Q: What does r²SCAN + T-matrix and Boltzmann transport give for a substitutional La impurity at the C site (La_C) in 4H-SiC (4H polytype, off-center La on the hexagonal C site, charge state -1, free-carrier scattering neglected, defect concentration 1×10²⁰ cm⁻³, directionally averaged) (remark: this method missed its lab check on dopants that give free carriers; the defect's scattering is probably a little low)?
A: The LTC at room temperature with a 20 nm boundary MFP is 20.7 W m⁻¹ K⁻¹, the LTC at room temperature with a 100 nm boundary MFP is 38.0 W m⁻¹ K⁻¹ and the LTC at room temperature with a 1000 nm boundary MFP is 56.5 W m⁻¹ K⁻¹.